1. TiGeSb, thin film exposing the (100) face, t ≈ 7 Å, outermost Sb atoms replaced with Sn: PBEsol mean distance to the nearest neighbour 2.685 Å, height between the outermost atoms 5.650 Å, distance from a replaced site to the nearest atom of the rest of the film 2.920 Å
2. CaMnFeP<sub>2</sub> (space group I-4m2), (100)-oriented surface, 3.8 Å thick: PBEsol (remark: doubtful) mean distance to the nearest neighbour 2.322 Å, distance between the film's outermost nuclei 2.359 Å, shortest distance between two atoms 2.198 Å
3. TiPdSi<sub>2</sub> (space group P2<sub>1</sub>/m), (010)-oriented surface, 7.1 Å thick: PBE mean distance to the nearest neighbour 2.435 Å, distance between the film's outermost nuclei 5.652 Å, shortest distance between two atoms 2.333 Å
4. Mg<sub>2</sub>CdZnO<sub>4</sub> (space group R-3m), (11-20)-oriented surface, 4.6 Å thick: PBEsol mean distance to the nearest neighbour 2.067 Å, distance between the film's outermost nuclei 3.247 Å, shortest distance between two atoms 2.001 Å
5. MgCd<sub>2</sub>SeTe<sub>2</sub> (space group P3m1), (11-20)-oriented surface, 4.5 Å thick: r2SCAN mean distance to the nearest neighbour 2.645 Å, distance between the film's outermost nuclei 3.008 Å, shortest distance between two atoms 2.491 Å
6. TiSe (space group Pnma), (001)-oriented surface, 9.3 Å thick: PBEsol mean distance to the nearest neighbour 2.493 Å, distance between the film's outermost nuclei 8.209 Å, shortest distance between two atoms 2.443 Å
7. Rh2O3(II)-type In<sub>2</sub>O<sub>3</sub>, (100)-oriented surface, 11.9 Å thick: PBEsol mean distance to the nearest neighbour 2.110 Å, distance between the film's outermost nuclei 10.29 Å, shortest distance between two atoms 2.059 Å
8. Ta<sub>2</sub>NbGe<sub>6</sub> (space group C222), (001)-oriented surface, 20.3 Å thick: PBEsol mean distance to the nearest neighbour 2.624 Å, distance between the film's outermost nuclei 18.39 Å, shortest distance between two atoms 2.552 Å
9. In<sub>4</sub>GaSb<sub>5</sub> (space group R3m), (11-20)-oriented surface, 9.3 Å thick: PBE mean distance to the nearest neighbour 2.806 Å, distance between the film's outermost nuclei 7.716 Å, shortest distance between two atoms 2.670 Å
10. TaSiC<sub>2</sub> (space group P6<sub>3</sub>mc), (10-10)-oriented surface, 11.1 Å thick: PBEsol mean distance to the nearest neighbour 1.922 Å, distance between the film's outermost nuclei 10.12 Å, shortest distance between two atoms 1.824 Å
11. PbSiGe<sub>2</sub> (space group R3m), (11-20)-oriented surface, 10.4 Å thick: PBEsol mean distance to the nearest neighbour 2.488 Å, distance between the film's outermost nuclei 9.543 Å, shortest distance between two atoms 2.408 Å
12. zincblende MgSe, (110)-oriented surface, 10.5 Å thick: r2SCAN mean distance to the nearest neighbour 2.524 Å, distance between the film's outermost nuclei 8.640 Å, shortest distance between two atoms 2.484 Å
13. Ni<sub>2</sub>STe (space group R3m), two-dimensional structure, 4-layer: PBE+D3(BJ) mean distance to the nearest neighbour 2.318 Å, height between the outermost atoms 21.34 Å, mean spacing of the layers 5.998 Å
14. BaAg2SnS4 (space group I222), (001) surface, 4.2 Å film: PBE mean distance to the nearest neighbour 2.522 Å, distance between the film's outermost nuclei 2.904 Å, shortest distance between two atoms 2.411 Å
15. CoRuAl<sub>2</sub> (space group P4/mmm), (110)-oriented surface, 10.3 Å thick: PBEsol mean distance to the nearest neighbour 2.469 Å, distance between the film's outermost nuclei 8.304 Å, shortest distance between two atoms 2.389 Å
16. Al, thin film exposing the (0001) face, t ≈ 12 Å, outermost Al atoms replaced with Cu: PBE mean distance to the nearest neighbour 2.606 Å, height between the outermost atoms 8.495 Å, distance from a replaced site to the nearest atom of the rest of the film 2.550 Å